DFT results

compound  symmetry  case  method  remark  result
TiPtTe4  C2/m  -  optB88-vdW  doubtful: the cell and its end members may not have kept one structure  mixing enthalpy with respect to P-3m1 PtTe₂ and P-3m1 TiTe₂ 81.26 meV/atom
gallium phosphate  No. 82  (1 0 0) facet, 4.9 Å thick layer  PW91  doubtful: it includes the strain energy of another functional's geometry  surface energy σ 0.85 J m-2
Pb2GeSi3N8  Pm  -  PET-OMat-S (machine-learned potential)  -  formation enthalpy -0.10 eV per atom
ordered Ta₀.₅Nb₀.₅C  No. 123  Vac(Ta)[0], supercell size: 32 atoms, reference: pure elements  DFT-PBEsol  -  defect formation energy 4.99 eV